{"compound": "orthorhombic YAl₂", "space_group": "Cmmm", "method": "r2SCAN", "density ρ [g/cc]": 3.80, "E_hull (compound itself excluded from the hull) [meV/atom]": 188, "cohesive energy [eV/atom]": 4.16, "D(E_F) [per eV per atom]": 0.51, "experimental value": "YAl2 (Fd-3m): density 3.933 g/cm³ (X-ray density)"}
{"compound": "triclinic Nb₂O₃", "space_group": "P1̄", "method": "r2SCAN", "density ρ [g/cc]": 6.75, "cohesive energy [eV/atom]": 6.73, "D(E_F) [per eV per atom]": 0.216}
{"compound": "Hf3ZrSi2", "space_group": "Fmm2", "method": "r2SCAN", "density ρ [g/cc]": 10.08, "E_hull (compound itself excluded from the hull) [meV/atom]": 3, "cohesive energy [eV/atom]": 6.48, "D(E_F) [per eV per atom]": 0.40}
{"compound": "tetragonal CsCu₂NbSe₂S₂", "space_group": "P4̄", "method": "r2SCAN+rVV10", "density ρ [g/cc]": 3.92, "E_hull (compound itself excluded from the hull) [meV/atom]": 51, "cohesive energy [eV/atom]": 4.32}
{"compound": "Ra28In24OSe19", "space_group": "Cm", "method": "r2SCAN+rVV10", "density ρ [g/cc]": 6.75, "E_hull (compound itself excluded from the hull) [meV/atom]": 31, "cohesive energy [eV/atom]": 3.74, "D(E_F) [per eV per atom]": 0.11}
{"compound": "LiRuO3", "space_group": "C2/c", "method": "r2SCAN", "density ρ [g/cc]": 4.71, "E_hull (compound itself excluded from the hull) [meV/atom]": 25, "cohesive energy [eV/atom]": 4.73}
{"compound": "monoclinic Zr₃O₃N₂", "space_group": "Cm", "method": "r2SCAN", "density ρ [g/cc]": 5.08, "E_hull (compound itself excluded from the hull) [meV/atom]": 3, "cohesive energy [eV/atom]": 7.30}
{"compound": "monoclinic Ca₃Fe₁₂Ti₁₆GeO₄₈", "space_group": "Cm", "method": "r2SCAN+U", "density ρ [g/cc]": 4.74, "E_hull (compound itself excluded from the hull) [meV/atom]": 43}